{"compound": "Pd2Si", "space_group": "P-62m", "method": "PBEsol + defect scattering theory", "remark": "not checked against measurements; this defect holds the excess only above a site fraction of about 1e-04 at 400 °C; the crystal distorts easily, so it may depend on the cell; may not be converged with the cell's size; a host atom left its site as it relaxed; may depend on the cell's size", "Δρ₀ per at% excess Pd, with Pd substituting on the 2c Si sublattice, dilute limit [μΩ-cm]": 58.1}